C<sub>10</sub>H<sub>9</sub>NO<sub>3</sub>S in P-1; r2SCAN+rVV10; electron mass (at 3° from b) 5.3 m_e; electron mass (at 18° from the normal to the bc plane) 45 m_e
C8H12Li2N2O13 in P21/m; r2SCAN+rVV10; electron mass (along b) 1.3 m_e; electron mass (at 5° from the normal to the bc plane) 5.3 m_e; electron mass (at 5° from c) 13 m_e
Rb<sub>2</sub>KTaSe<sub>4</sub> in I-42m; r2SCAN+rVV10; electron mass (in the ab plane) 0.98 m_e; electron mass (along c) 1.1 m_e
ordered NaTa<sub>0.5</sub>Nb<sub>0.5</sub>Te<sub>2</sub> in P-6m2; r2SCAN+rVV10; electron mass (in the ab plane) 0.69 m_e; electron mass (along c) 0.38 m_e
NaSr2SbBr8 in P2/m; r2SCAN+rVV10; electron mass (along [101]) 0.34 m_e; electron mass (at 2° from [10−1]) 6.2 m_e
AgVO<sub>3</sub>·H<sub>2</sub>O in Pnma; r2SCAN+rVV10; electron mass (along b) 4.1 m_e; electron mass (along a) 12 m_e
PbCo(SeO<sub>4</sub>)<sub>2</sub> in C2/m; r2SCAN+U; electron mass (along b) 0.45 m_e; electron mass (at 9° from c) 0.70 m_e; electron mass (at 9° from the normal to the bc plane) 1.0 m_e
Cu2CdO3 in Pmmn; r2SCAN meta-GGA; electron mass (along a) 0.96 m_e; electron mass (along b) 9.8 m_e; electron mass (along c) 18 m_e
Cu<sub>2</sub>GeSe<sub>3</sub> in Cmc2<sub>1</sub>; r2SCAN meta-GGA; electron mass (along c) 0.050 m_e; electron mass (along b) 0.090 m_e; electron mass (along a) 0.092 m_e
Na<sub>4</sub>CaU<sub>3</sub>N<sub>8</sub> in R-3m; r2SCAN meta-GGA; electron mass (in the ab plane) 8.5 m_e; electron mass (along c) 8.4 m_e
K3Sc2AlSe6 in C2/m; r2SCAN+rVV10; electron mass (along b) 0.48 m_e; electron mass (along a) 0.48 m_e; electron mass (normal to the ab plane) 27 m_e
Tb<sub>4</sub>OsBr<sub>4</sub> in C2/c; r2SCAN+rVV10; electron mass (at 6° from the normal to the ab plane) 1.5 m_e; electron mass (at 6° from a) 3.5 m_e; electron mass (along b) 5.9 m_e
Bi3GaTe6 in Cmc21; r2SCAN+rVV10; electron mass (along a) 0.12 m_e; electron mass (along b) 0.40 m_e; electron mass (along c) 1.4 m_e
C2H6Br2SSe in P21/c; r2SCAN+rVV10; electron mass (at 7° from c) 0.96 m_e; electron mass (along b) 4.2 m_e; electron mass (at 7° from the normal to the bc plane) 8.8 m_e
CaMgS2 in P4/mmm; r2SCAN meta-GGA; electron mass (in the ab plane) 0.40 m_e; electron mass (along c) 0.32 m_e
BaCo2Sn2O7 in C2/m; r2SCAN+U; electron mass (along a) 0.28 m_e; electron mass (along b) 0.28 m_e; electron mass (normal to the ab plane) 0.37 m_e